DFT results

| Crystal | Symmetry | Case | Method | Result |
|---|---|---|---|---|
| hexagonal graphite (carbon) | - | shear strain of +4.5% between the [11-20] and [0001] directions | r²SCAN+rVV10 | mean distance to the nearest neighbour 1.418 Å; shortest distance from C to its first shell of neighbours 1.418 Å; longest distance from C to its first shell of neighbours 1.418 Å |
| SbSO | I4/mmm | in the BiSO lattice | r2SCAN meta-GGA | mean distance to the nearest neighbour 2.228 Å; mean distance from the Sb site to its 4 nearest neighbours 2.309 Å |
| RaIrNiSe6 | P-6m2 | - | r2SCAN meta-GGA | mean distance to the nearest neighbour 2.549 Å; mean distance from the Ni site to its 6 nearest neighbours 2.398 Å |
| NbW6Al | P4/mmm | (001) biaxial strain, ε_∥ = +2.4%, ε_⊥ = 0 | r2SCAN meta-GGA | mean distance to the nearest neighbour 2.790 Å; shortest distance from Nb to its first shell of neighbours 2.785 Å; longest distance from Nb to its first shell of neighbours 2.785 Å |
| CsRb2Ag3As2 | R-3m | (0001) biaxial strain, ε_∥ = -4.5%, ε_⊥ = 0 | HSE06 hybrid DFT | mean distance to the nearest neighbour 2.929 Å; shortest distance from As to its first shell of neighbours 2.540 Å; longest distance from As to its first shell of neighbours 2.540 Å |
| NiW | Pm-3m | in the NiMn lattice | DFT (PBEsol) | mean distance to the nearest neighbour 2.484 Å; mean distance from the W site to its 8 nearest neighbours 2.484 Å |
| Sc2TiInO6 | R3 | in the Sc2TiBiO6 lattice | r2SCAN meta-GGA | mean distance to the nearest neighbour 2.067 Å; mean distance from the In site to its 3 nearest neighbours 2.207 Å |
| Fe3Pt4Si | I4/mmm | in the Fe3Co4Si lattice | DFT (PBEsol) | mean distance to the nearest neighbour 2.397 Å; mean distance from the Pt site to its 14 nearest neighbours 2.571 Å |
| HgAsSb | P3m1 | (0001) biaxial strain, ε_∥ = +2%, ε_⊥ = 0 | r2SCAN meta-GGA | mean distance to the nearest neighbour 2.901 Å; shortest distance from Hg to its first shell of neighbours 3.193 Å; longest distance from Hg to its first shell of neighbours 3.299 Å |
| monoclinic zirconium dioxide | P21/c | -4.5% [001] uniaxial strain, lateral dimensions fixed | r2SCAN meta-GGA | mean distance to the nearest neighbour 2.072 Å; shortest distance from O to its first shell of neighbours 2.044 Å; longest distance from O to its first shell of neighbours 2.200 Å |
| anticotunnite lithium oxide | - | (100) biaxial strain, ε_∥ = +3%, ε_⊥ = 0 | HSE06 hybrid DFT | mean distance to the nearest neighbour 1.938 Å; shortest distance from Li to its first shell of neighbours 1.932 Å; longest distance from Li to its first shell of neighbours 2.043 Å |
| In4NPSb2 | R3m | (0001) biaxial strain, ε_∥ = +3%, ε_⊥ = 0 | r2SCAN meta-GGA | mean distance to the nearest neighbour 2.542 Å; shortest distance from N to its first shell of neighbours 2.164 Å; longest distance from N to its first shell of neighbours 2.164 Å |
| Sn2Cd2SeTe3 | C2/m | on the lattice of Sn2Ge2SeTe3 | DFT (PBEsol) | mean distance to the nearest neighbour 2.960 Å; mean distance from the Cd site to its 6 nearest neighbours 3.004 Å |
| Ti5Nb4Ir | P4/mmm | on the lattice of Ti5Mo4Ir | DFT (PBEsol) | mean distance to the nearest neighbour 2.683 Å; mean distance from the Nb site to its 8 nearest neighbours 2.708 Å |
| Li2Se2SbPS2 | Pm | on the lattice of Li2Se2AsPS2 | DFT (PBEsol) | mean distance to the nearest neighbour 2.403 Å; mean distance from the Sb site to its first shell of neighbours 2.382 Å |
| ZrMnO4 | P21/c | in the TiMnO4 lattice | r2SCAN meta-GGA | mean distance to the nearest neighbour 1.867 Å; mean distance from the Zr site to its 6 nearest neighbours 2.029 Å |